| formula | symmetry | case | method | remark | substitution energy [eV] |
|---|---|---|---|---|---|
| hexagonal GST147 | P-3m1 | Se(Sb) (site 1 of 2), site fraction 1/16 | mBEEF | doubtful: it includes the strain energy of another functional's geometry | 1.2 |